Simulation summary

When the reaction SiH3Cl(g) → SiH2Cl* + H* (dissociative adsorption) at two neighbouring rebonded atoms at a step's foot (bare Si and bare Si) on otherwise H-saturated Si(001)(2×1) containing rebonded SB steps (surface cell area 4.73 nm²) is calculated with transition-state theory on HSE06-D3(BJ)//r2SCAN+rVV10 (remark: r2SCAN+rVV10 missed its lab check on barriers; a barrierless path may exist), the log10 of the rate of crossing the barrier in s⁻¹ (from the gas at 1 Torr, per free site, 800 °C) is 4.6 and the log10 of the rate of crossing the barrier in s⁻¹ (from the gas at 1 Torr, per free site, 1000 °C) is 4.4.